transition-state theory on HSE06-D3(BJ)//r2SCAN+rVV10 with a ωB97M-V cluster correction run on hydroxylated α-cristobalite SiO₂(101) (single silanols, 4.9 OH/nm²), reaction O-H* + InCl3 → O-InCl2* + HCl (first ligand exchange), 1.63 nm² supercell (remark: r2SCAN+rVV10 missed its lab check on barriers; the products lie above the transition state) finished: log10 k for the surface reaction of the adsorbed reactant (k in s⁻¹, 100 °C) = 2.7, log10 k for the surface reaction of the adsorbed reactant (k in s⁻¹, 200 °C) = 4.7, log10 k for the surface reaction of the adsorbed reactant (k in s⁻¹, 300 °C) = 5.9, log10 k for the surface reaction of the adsorbed reactant (k in s⁻¹, 400 °C) = 6.8
transition-state theory on rev-vdW-DF2//r2SCAN+rVV10 run on otherwise chlorine-terminated Si(001) 2x1 surface, reaction PH3(g) → PH2* + H* (dissociative adsorption) at the two atoms of one dimer (bare Si and bare Si), 2.36 nm² surface cell (remark: r2SCAN+rVV10 missed its lab check on barriers) finished: log10 k (s⁻¹) for barrier crossing from the adsorbed state, 400 °C = 8.1, log10 k (s⁻¹) for barrier crossing from the adsorbed state, 600 °C = 9.1, log10 k (s⁻¹) for barrier crossing from the adsorbed state, 800 °C = 9.8, log10 k (s⁻¹) for barrier crossing from the adsorbed state, 1000 °C = 10.3